Calculated properties

crystal & system & theory & remark & result \\
\hline
the reaction AlH(N(CH3)2)* → AlH* + N(CH3)2* on Al/Ru-terminated RuAl(110) & - & optB88-vdW//rev-vdW-DF2 & the same calculation in rev-vdW-DF2 missed its lab check & E$_{a}$ from the adsorbed reactant 1.04 eV \\
HCHO* dissociation to HCO* + H* on CO/Ru(0001) with 9.8 CO species/nm² & cell cross-section 1.02 nm^2 & optB88-vdW//rev-vdW-DF2 & the same calculation in rev-vdW-DF2 missed its lab check on clean surfaces' barriers & E$_{a}$ from the adsorbed reactant 0.53 eV; activation barrier for the back reaction starting from separately adsorbed products 0.79 eV; difference in gas-referenced transition-state energy between the covered and clean surfaces (covered − clean) 0.50 eV \\
scission of surface-bound CHCHC into surface-bound CHC and CH on Ir(211) predosed with O to 5.5 atoms/nm² & cell cross-section 1.09 nm^2 & rev-vdW-DF2 & this method missed its lab check on clean surfaces' barriers & E$_{a}$ from the adsorbed reactant 1.45 eV; activation barrier for the back reaction starting from separately adsorbed products 1.75 eV; difference in gas-referenced transition-state energy between the covered and clean surfaces (covered − clean) 0.79 eV \\
reaction Al(CH3CH(CH2)CH3)2(dmap)* → Al(CH3CH(CH2)CH3)2* + dmap* on Al-terminated NiAl(100) & dmap: 1-dimethylamino-2-propoxide & r2SCAN+rVV10//rev-vdW-DF2 & the same calculation in rev-vdW-DF2 missed its lab check & E$_{a}$ from the adsorbed reactant 0.83 eV; transition-state level on the energy profile, with the gas-phase reactant as zero -1.94 eV \\
reaction CH3OH* → CH3* + OH* on Rh(111) precovered with 1.3 hfac per nm² & 1.57 nm² cell, hfac: hexafluoroacetylacetonate & optB88-vdW//rev-vdW-DF2 & the same calculation in rev-vdW-DF2 missed its lab check on clean surfaces' barriers; the barrier may be too high, as the path starts above the reactants' lowest state & E$_{a}$ from the adsorbed reactant 2.16 eV; activation barrier for the back reaction starting from separately adsorbed products 2.03 eV; transition-state level on the energy profile, with the gas-phase reactant as zero 0.93 eV \\
CH$_{3}$CH$_{2}$I* dissociation to C$_{2}$H$_{5}$* + I* on N(CH$_{3}$)$_{2}$/Mo(110) with 4.5 N(CH$_{3}$)$_{2}$ species/nm² & cell cross-section 1.12 nm^2 & r2SCAN+rVV10//rev-vdW-DF2 & the same calculation in rev-vdW-DF2 missed its lab check on clean surfaces' barriers; the program warned about an electronic state; the layer rearranges into a higher form than its reference, and a lower one may exist; the barrier may be too low, as DFT didn't follow the whole path; the top lies below the separated reactants or products & E$_{a}$ from the adsorbed reactant -0.05 eV \\
the reaction cyclo[CH2CH2CH2CH2CH2]* → cyclo[CH2CH2CH2CH2CH]* + H* on Co/Si-terminated CoSi2(110) & - & rev-vdW-DF2 & this method missed its lab check & E$_{a}$ from the adsorbed reactant 0.98 eV; transition-state level on the energy profile, with the gas-phase reactant as zero 0.46 eV \\
Al(CH$_{3}$)I(a) → Al(CH$_{3}$)(a) + I(a) on the Cu(111) facet & - & RPBE//rev-vdW-DF2 & a bond is so stretched that an adsorbate may be little more than its pieces & E$_{a}$ from the adsorbed reactant 0.06 eV \\